Crystal & Case & Method & Remark & Bond dissociation energy (BDE) at 0 K [eV] \\
\hline
gas-phase dissociation Ru(Me-amd)2(CO)2 → Ru(Me-amd)(CO)2 + Me-amd & Me-amd: N,N'-dimethylacetamidinato & ωB97M-V//ωB97X-D3(BJ) & not checked against measurements & 3.08 \\
gas-phase dissociation ZnMePh → ZnMe + Ph & - & PBE0-D3(BJ)//ωB97X-D3(BJ) & not checked against measurements & 3.40 \\
gas-phase bond fission of InH$_{2}$(OH) yielding InH(OH) + H & - & CCSD(T)//ωB97X-D3(BJ) & not checked against measurements & 2.95 \\
gas-phase dissociation InMeEt → InMe + C2H5 & - & r2SCAN-D4//ωB97X-D3(BJ) & not checked against measurements & 0.84 \\
gas-phase dissociation MoCp2(NH2)2 → MoCp(NH2)2 + Cp & - & B2GP-PLYP-D3(BJ)//ωB97X-D3(BJ) & not checked against measurements; a ground state's spin is unsure & 2.80 \\
gas-phase dissociation PH2(OSiMe3) → PH2 + OSiMe3 & - & PBE0-D3(BJ)//ωB97X-D3(BJ) & not checked against measurements & 3.80 \\
the gas-phase dissociation W(NH3) → W + NH3 & - & PBE0-D3(BJ)//ωB97X-D3(BJ) & not checked against measurements; a ground state's spin is unsure & 0.76 \\
gas-phase dissociation SbH2Me → SbH2 + CH3 & - & ωB97M-V//ωB97X-D3(BJ) & not checked against measurements & 2.38 \\